First-principles data

At the RPBE//rev-vdW-DF2 level, the reaction Al(Me-amd)(CH3)* → Al(CH3)* + Me-amd* on Ru(0001) (Me-amd: N,N'-dimethylacetamidinate) (remark: this method puts whole depositions too far uphill) shows a reaction energy at infinite separation of the adsorbed species of -0.18 eV.
At the DFT-LDA level, monoclinic (P21/c) Hf0.5Zr0.5O2 with Ge on 9.38% of the cation sites (stress-free, one quasi-random Zr15Hf14Ge3O64 cell) (remark: not checked against measurements) shows an energy difference from the polar Pca2_1 phase, E − E(Pca2_1) of -33.0 meV per formula unit.
According to rev-vdW-DF2, the reaction SiBr2I2* → SiBr2I* + I* on Si-terminated hexagonal MoSi2(10-11) (remark: this method missed its lab check; the surface itself rearranges; no saddle, as the path falls straight to the products) has a barrier along the proposed path, relative to the adsorbed reactant of 0.09 eV and a barrier along the proposed path, relative to the gas-phase reactant of -0.60 eV.
According to PBE0-D3(BJ), gaseous WCl(OiPr)5 has a central-atom-to-ligand W-Cl distance of 2.466 angstrom, a d_min(W-O), central atom to ligand of 1.865 angstrom, a r_max(W–O), central atom to ligand of 1.885 angstrom, an IAO net atomic charge on the central tungsten atom of 1.92 e and a q(W) of the central atom from Bader analysis of 3.15 e.
At the r2SCAN on r2SCAN+rVV10 geometries level, a polar o-phase (Pca21) HfO₂ (001) film with 6 layers of metal ions and vacuum on both sides (polar axis c, 1×2 cell, with 2 × (OH⁻ added on the positive face and H⁺ added on the negative face), doped with 1 Ti for Hf per 52 Å² cell, dopants in the outermost cation layer at the polarization's positive face) (remark: not checked against measurements; sensitive to the arrangement of H) shows a dopant-induced shift in the vacuum-level step ΔE_vac (P+ surface minus P− surface) of -0.11 eV.
According to r2SCAN meta-GGA, a Ga atom (bonded to 5 O at 1.81 to 2.28 Å) in amorphous InGaZnO₄ with a low mass density of 5.53 g cm⁻³ (defect-free, quenched sample 7) (remark: such values missed their lab check; a learned potential made the glass) has a gallium-71 quadrupolar coupling C_Q of -16.7 MHz and an electric field gradient asymmetry parameter of 0.78.
At the rev-vdW-DF2//r2SCAN+rVV10 level, RuO4 adsorbed on a full inhibitor layer of benzotriazole (bound by benzotriazole → C6H4N3* + ½ H2; 4.7 per nm²) on bare Cu(111) (1.48 nm² cell) (remark: not checked against measurements; it binds more strongly between the inhibitors; the adsorbed precursor is ionized, so this holds only at about one per cell) shows an E_ads of the molecule (negative = bound) of -0.62 eV.
At the r2SCAN-D4//ωB97X-D3(BJ) level, the gas-phase dissociative ionization e⁻ + InOCl → InO⁺ (as loosely held pieces) + Cl + 2 e⁻ (remark: not checked against measurements) shows a 0 K thermochemical threshold energy of 12.45 eV.
According to r2SCAN meta-GGA, an O atom (bonded to 1 In and 2 Ga; 3.18 Å from the defect) at an O vacancy (charge +2; the missing O was bonded to 2 In and 1 Ga; nearest metals Ga at 2.1 Å, In at 2.4 Å, In at 2.7 Å, Ga at 3.0 Å and Ga at 3.4 Å) in amorphous indium-gallium oxide (1:2 In:Ga) (remark: not checked against measurements; a learned potential made the glass; without the cell's charged background, about 0.2 eV higher per unit of positive charge; with the core hole its sign may differ) has an initial-state O 1s core-level shift (CLS) from the mean O binding energy in the defect-free film of 0.19 eV and a ΔEB(O 1s, initial state) with respect to the same site in the defect-free cell of 0.57 eV.
According to transition-state theory on rev-vdW-DF2//r2SCAN+rVV10, the reaction Mo(PhEt)2 → Mo(PhEt)* + PhEt* (Mo(PhEt)2 = bis(ethylbenzene)molybdenum) at a full inhibitor layer of butanal (bound by butanal → C4H7O* + ½ H2; 5.6 per nm²), less one molecule per cell, on clean TiN(100) surface (1.78 nm² cell, gas at 10 Pa) (remark: not checked against measurements; from a constrained structure, not a true saddle; with estimated vibrations) has a lg(k/s⁻¹) for the reaction starting from the adsorbed state, 250 °C of -68.3.
According to r2SCAN + Boltzmann transport with a constant relaxation time, YRu4Sn6 (I-42m) (r2SCAN structure) (remark: this method missed its lab check on Hall coefficients for a constant mean free path) has an ordinary RH at 295 K (H ∥ a, low-field limit, negative if electron-like) of 4.78 ×10⁻¹⁰ m³/C, an ordinary Hall resistivity per unit field ρH/B at 295 K for weak B along c (negative for electron-like conduction) of 14.6 ×10⁻¹⁰ m³/C and a directionally averaged low-field Hall coefficient R0 at T = 295 K of 8.07 ×10⁻¹⁰ m³/C.
According to r2SCAN meta-GGA, N_O in amorphous In-Ga-Zn-O (In:Ga:Zn = 2:3:1) (at an O site originally bonded to Ga at 1.84 Å, Ga at 1.85 Å, In at 2.16 Å) (remark: a learned potential made the glass; not checked against measurements, and a related check on crystals missed; one site in one model) has an energy of reaction of ½N₂ with the oxygen vacancy of charge 0 to give a filled site of charge -1 (Fermi level at the bottom of the conduction band, negative if energetically favourable) of -0.40 eV and an energy of reaction of ½N₂ with the oxygen vacancy of charge +2 to give a filled site of charge -1 (Fermi level at the bottom of the conduction band, negative if energetically favourable) of -0.49 eV.
At the r2SCAN+rVV10 level, tetragonal (P42/nmc) ZrO2 (clamped to the polar phase's (001) plane at -1% biaxial strain, in its own lowest orientation) (remark: this method missed its lab check) shows a ⟨ε^S⟩, static relative permittivity of 44.0, a static permittivity normal to the film at fixed strain, with its fourfold axis in the film's plane of 60.0, a smallest principal value of εr^S (static) of 18.1, an intermediate principal component of the static permittivity tensor (clamped) of 53.9 and a highest principal static relative permittivity at constant strain of 60.0.
According to HSE06 + Boltzmann transport with a constant mean free path, CaGa (Cmcm) (r2SCAN structure, axes a < c < b) (remark: the same calculation in r2SCAN missed its lab check; the lattice has imaginary phonons at 295 K in one or more functionals; so anisotropic that a polycrystal's value can lie far from the mean) has a single-band carrier concentration at 295 K from the absolute value of the mean RH of 1.30 ×10²² cm⁻³ and a Hall mobility per nanometre of carrier mean free path (T = 295 K) of 2.63 cm²/Vs.
At the LAK + Boltzmann transport with a constant relaxation time level, TaNiB (Cmcm) (r2SCAN structure, axes c < a < b) (remark: the same calculation in r2SCAN missed its lab check on Hall coefficients for a constant mean free path; a component's sign depends on the scattering that is assumed; so anisotropic that a polycrystal's value can lie far from the mean) shows an ordinary RH at 295 K (H ∥ a, low-field limit, negative if electron-like) of 4.67 ×10⁻¹⁰ m³/C, a normal Hall coefficient at 295 K (low field along b, negative for n-type conduction) of -0.141 ×10⁻¹⁰ m³/C, an ordinary Hall resistivity per unit field ρH/B at 295 K for weak B along c (negative for electron-like conduction) of 1.53 ×10⁻¹⁰ m³/C and a directionally averaged low-field Hall coefficient R0 at T = 295 K of 2.02 ×10⁻¹⁰ m³/C.
According to HSE06 hybrid DFT, the Si vacancy (VSi) in 3C-SiC (3C polytype, charge -1, spin 3/2, about Td symmetry, nucleus: Si with 4 C at 1.88 to 1.89 Å, 4.65 Å from the atom with the most spin, mean of 12 alike) has a Voronoi spin population of the atom of 0.004 electrons, a net p-electron spin within the atom's projector augmented-wave sphere of 0.002 electrons and a Nd↑ − Nd↓ in the atom's PAW sphere of 0.001 electrons.
At the ωB97X-D3(BJ) level, gaseous Zr(iPr)Cl3⁺ (doublet, cation of: trichloro(isopropyl)zirconium) shows a lowest Hirshfeld spin population (Nα − Nβ) on one Cl atom of 0.00 and a highest chlorine atomic spin population (Hirshfeld) of 0.04.
At the PBE0-D3(BJ)//ωB97X-D3(BJ) level, gaseous GeCl3(NEt2) (name: trichloro(diethylamino)germane) (remark: not checked against measurements; the ion is at best metastable) shows an adiabatic ionization energy of 8.09 eV.
According to r2SCAN meta-GGA, a Ga interstitial (Gaᵢ) in beta-Ga₂O₃ (C2/m) (net spin 0 μB at charge +3 and 1 μB at charge +2) (remark: one charge is never the lowest (negative U); the host also self-traps holes; such barriers missed their lab check, and real ones can be far lower) has a classical barrier for hole capture at charge state +2 (configuration-coordinate diagram) of 0.31 eV.
At the RPBE//rev-vdW-DF2 level, the conversion of surface-bound Al(CH₃)₂ and MoCl₄ into surface-bound Al(CH₃)₂Cl and MoCl₃ on Mo(111) (remark: this method puts whole depositions too far uphill) shows a reaction energy at infinite separation of the adsorbed species of -2.23 eV.
At the HSE06 hybrid DFT level, a Si dangling bond bonded to three C atoms near the interface between nitrided SiO₂ and the polar faces of 4H-SiC (0.7 Å into the 4H-SiC from interface 1, the Si face, (0001), of 4H-SiC against nitrided SiO2, total charge 0, reaction: Si• + H2 → Si-H + H) (remark: one path at one site in one model; the end is hardly a minimum; this method missed its lab check) shows an energy of the final state with respect to the neutral dangling bond plus free H₂ of 0.84 eV.
At the r2SCAN+rVV10 level, a surface Al atom (bonded to F and 3 O, and to C of the adsorbate; 1.4 Å below the adsorbate-free surface's top heavy atom) beside intact adsorbed AlMe3 on amorphous Al₂O₃ bearing 7.2 fluorine atoms per square nanometer (coverage 0.90 per nm²) (remark: one small patch, and a learned potential made the glass; the surface is metastable, as it has a lower form; partly dissociated, with a bond stretched by over 18%; at best metastable, as a reacted form is lower; a bond of the surface opens) shows an aluminum–fluorine bond length of 1.83 angstrom, a minimum bond distance r_min(Al–O) of 1.86 angstrom, a longest Al-O bond distance of 1.97 angstrom and a substrate–adsorbate bond distance d(Al–C) of 2.01 angstrom.
According to DFT (PBEsol), the step (edge ∥ [011]) on the (100) surface (Al termination) of RuAl (Pm-3m) (unreconstructed, one layer high, from the vicinal (5 -1 1) surface with terraces 10.5 Å wide, lowest-energy edge termination in PBEsol at midway chemical potentials, whose least coordinated atom is Al with 6 neighbours, stoichiometric) (remark: the same calculation in r2SCAN+rVV10 missed its lab check) has an E_step per period along the step of 1313 meV and an E_step per unit length of 311.7 meV/Å.
According to B2GP-PLYP-D3(BJ)//ωB97X-D3(BJ), the gas-phase ion-pair dissociation e⁻ + SnF₃Cl → SnF₂Cl⁺ + F⁻ + e⁻ (remark: not checked against measurements) has a 0 K thermochemical threshold energy of 10.72 eV.